[r²SCAN] Pca2₁ ZrO₂ with 6.25% La on cation sites, compensated by vacancies on 1.56% of O sites, (001) film at 0% biaxial strain, one quasi-random Zr30La2O63 cell, uniform polarization reversal with the polar and spacer layers swapping roles (remark: not checked against measurements): ferroelectric switching energy barrier = 32.8 meV per formula unit, ΔE(reversed − initial), same dopant site occupancy = 21.7 meV per formula unit, switched charge density along c divided by two (Ps) = 36.9 μC cm⁻²